First-principles data

Compound & Space group & Case & Functional & Remark & Result \\
\hline
Sc2TaMn & Imm2 & - & r2SCAN+rVV10 & - & energy of formation 0.12 eV/atom \\
HfPbSi2O8 & P3 & - & r2SCAN & doubtful & hole mass (harmonic mean over directions) 3.455 m_e \\
Pb5S2SeTe2 & I4mm & pressurized to 0.5 GPa & PBEsol & - & hole mass (harmonic mean over directions) 0.208 m_e \\
VAu2 & Immm & - & HSE06 & not the ground state; doubtful: it relaxed to a cell whose proportions differ from the given one's by over 8% & net moment 0.91 μB/atom \\
CrS & P63/mmc & - & PBEsol+SOC & - & net moment 0.00 μB/atom \\
Nb4Ag3Au5 & I4mm & - & r2SCAN & - & energy of formation -0.10 eV/atom \\
BaIr2Ga5 & Immm & at the lattice parameters of BaNi2Ga5 & r2SCAN & - & density of states within about 0.2 eV of the Fermi level 0.401 states/eV per atom; shear modulus (Hill average) 42.25 GPa; Young's modulus (Hill average) 111.7 GPa; Poisson's ratio (Hill average) 0.322; longitudinal speed of sound in a polycrystal 4.024 km/s; transverse speed of sound in a polycrystal 2.061 km/s \\
Sn3Pb3C4Ge2 & Pmm2 & uniaxially strained by -1% along [100] & r2SCAN & - & volume 21.1 Å³/atom \\
NaPuCO5 & P63/mmc & +3.6% biaxial strain in the (11-20) plane & PBE0 & - & computed band gap 5.20 eV \\
C6FI2N3O6 & C2 & pressurized to 0.5 GPa & optB88-vdW & - & volume 15.2 Å³/atom \\
LaLuV2O8 & I-4m2 & - & DD-RSH-CAM & - & computed smallest direct gap 5.955 eV \\
KBe2BO3H2 & R32 & - & SevenNet-l3i5 (machine-learned potential) & doubtful: it relaxed to a cell whose proportions differ from the given one's by over 8% & volume 12.3 Å³/atom \\
MoCo2 & I4_1/amd & at the lattice parameters of TaCo2 & r2SCAN & - & net moment 0.76 μB/atom \\
In3Al2N4Sb & R3m & - & PBEsol & - & density of states within about 0.2 eV of the Fermi level 0.189 states/eV per atom \\
h-ditungsten trinitride & - & - & rVV10 & - & volume 11.5 Å³/atom \\
D019 MoIr3 & - & -1% (0001) biaxial strain & BLYP & doubtful: the average over energy may be far from the value at the Fermi level itself, and can even change the other way & density of states within about 0.2 eV of the Fermi level 0.621 states/eV per atom \\
Mo3S5Te & P3m1 & - & r2SCAN+rVV10 & - & energy of formation -0.65 eV/atom \\
Co2RuSi2 & R3m & - & HISS & - & net moment 0.43 μB/atom \\
MnPt2 & Pnma & - & PBEsol & - & lattice constant a 5.454 Å; lattice constant b 3.868 Å; lattice constant c 8.138 Å; density 17.22 g/cm³; mean distance to the nearest neighbour 2.673 Å \\
WNi3 & Pmmn & - & PET-OMat-S (machine-learned potential) & - & volume 11.8 Å³/atom \\
Ag2GeSSe2 & Cmc2_1 & +2.4% (001) biaxial strain & r2SCAN & - & volume 25.0 Å³/atom \\
HgZn4SSe4 & R3m & - & PET-MAD-S 1.6 (machine-learned potential) & - & bulk modulus 59 GPa \\
WMoS4 & P-6m2 & P-6m2 atomic arrangement with 0% mixed pairs & HSE06+D3 & - & lattice constant a 3.139 Å; lattice constant c 12.51 Å; density 6.345 g/cm³; mean distance to the nearest neighbour 2.386 Å \\
C4H9N5 & C2/c & -0.5% (001) biaxial strain & r2SCAN & doubtful & hole mass (harmonic mean over directions) 4.096 m_e \\